- bare W(100), one impact of a neutral 15 eV He atom, incident along the normal, on a line that passes 1.36 Å from W at the top and 1.23 Å from W 1.5 Å below the top, slab at 0 K, at the moment of the greatest force on the projectile: RPBE on r2SCAN geometries (remark: not checked against measurements; one trajectory, not a mean) potential energy V (zero for the slab at rest with the projectile far away) 11.85 eV
- clean (111) surface of platinum, one impact of a neutral 14.3 eV Xe atom, projectile launched 45° from the normal, aimed to miss one top-layer platinum atom by 1.31 Å and another by 1.61 Å, 0 K substrate, taken when the projectile feels the strongest force: PBEsol on r2SCAN geometries (remark: not checked against measurements; one trajectory, not a mean) potential energy V (zero for the slab at rest with the projectile far away) 4.79 eV
- graphite(0001), one impact of a neutral 14 eV Ar atom, incident at 60° from the normal, on a line that passes 1.62 Å from C at the top and 0.99 Å from C at the top, slab at 0 K, at the moment of the greatest force on the projectile: PBEsol on r2SCAN geometries (remark: not checked against measurements; one trajectory, not a mean) potential energy V (zero for the slab at rest with the projectile far away) 2.26 eV
- pristine monoclinic HfO₂(-111), one impact of a neutral 5 eV O atom, incident along the normal, aimed at a point 0.1 Å from the highest Hf atom, on a line that passes 1.69 Å from O at the top and 0.10 Å from Hf 0.9 Å below the top, slab at 0 K, at the moment of the greatest force on the projectile: RPBE on r2SCAN geometries (remark: not checked against measurements; one trajectory, not a mean) potential energy V (zero for the slab at rest with the projectile far away) 4.19 eV